DFT results

formula  system  method  calculated band gap [eV]
SiS2  (010) film, about 12 Å thick, with selenium in place of the outermost sulfur  HISS  3.62